DFT-HSE06 predicts that the Ta 4f7/2 core level of BiTa7O19 (P-6c2) has a binding energy relative to the valence band maximum of 23.01 eV.
DFT-HSE06 gives the O 1s core level of ZrSn(PO4)2 (C2/m, No. 12) a binding energy relative to the valence band maximum of 528.38 eV.
DFT-r2SCAN predicts that the Ca 2p core level of Ca3V2O8 (C2/m, No. 12) (reference: calcium, in space group 225) has a binding energy relative to the valence band maximum of 344.44 eV, a BE shift of -1.76 eV, a core-level shift excluding final-state screening of -4.45 eV and a core-hole screening contribution to the binding energy shift of 2.68 eV.
DFT-r2SCAN gives the O 1s core level of delafossite AgInO2 (R-3m) (reference: IrO2, in space group 136) a binding energy relative to the valence band maximum of 528.89 eV, a BE shift of -1.11 eV, a core-level shift excluding final-state screening of -2.15 eV and a core-hole screening contribution to the binding energy shift of 1.04 eV.
DFT-r2SCAN predicts that the V 2p core level of palmierite-type Ba3V2O8 (reference: vanadium, in space group 229) has a binding energy relative to the valence band maximum of 513.92 eV, a BE shift of 1.82 eV, a core-level shift excluding final-state screening of -0.43 eV and a core-hole screening contribution to the binding energy shift of 2.26 eV.
DFT-HSE06 predicts that the Zn 2p3/2 core level of Sr2Zn2Sb3 (C2/m, No. 12) has a binding energy relative to the valence band maximum of 1019.43 eV.
DFT-r2SCAN predicts that the Ti 2p core level of Ca3Ti2O7 (Cmc21) (reference: titanium, in space group 194) has a binding energy relative to the valence band maximum of 455.05 eV, a BE shift of 1.25 eV, a core-level shift excluding final-state screening of -0.60 eV and a core-hole screening contribution to the binding energy shift of 1.85 eV.
DFT-r2SCAN predicts that the Fe 2p core level of FeSbSe (P2_1/c, No. 14) (reference: LaFePO, in space group 129) has a binding energy relative to the valence band maximum of 706.69 eV, a BE shift of -0.11 eV, a core-level shift excluding final-state screening of -0.33 eV and a core-hole screening contribution to the binding energy shift of 0.22 eV.